Crystal	Method	Remark	Valence offset (film less substrate) [eV]	Conduction offset (film less substrate) [eV]
tetragonal CdSnP2 (110) on top of tetragonal ZnSnP2 (110)	r2SCAN+rVV10 with HSE06 band edges	not checked against measurements	0.02	-0.50
cubic Lu2O3 (100) on top of tetragonal Cu2ZnGeS4 (001)	r2SCAN+rVV10 with HSE06 band edges	-	-1.86	2.19
Pm-3m RbCaF3(100) on P4/nmm SrTiN2(001)	r2SCAN+rVV10 with HSE06 band edges	-	-5.44	1.36
tetragonal Ga2AsP (100) [zincblende (110)] on top of tetragonal AlGaAs2 (112) [zincblende (110)], lattice match 2	r2SCAN+rVV10 with HSE06 band edges	not checked against measurements	0.08	0.09